a polar o-phase (Pca21) ZrO2 (101) film with 8 layers of metal ions and vacuum on both sides (polar axis c, at -1.5% biaxial strain, with 1 × (OH⁻ added on the positive face and H⁺ added on the negative face) per 36 Å² cell) was studied in HSE06 on r²SCAN+rVV10 geometries (remark: not checked against measurements; sensitive to the arrangement of H; the k-mesh can miss a band edge), where its electron affinity E_vac − E_C (bulk E_C, surface with positive bound polarization charge) equals 1.45 eV and its electron affinity of the P− face measured from the bulk E_C equals 1.43 eV.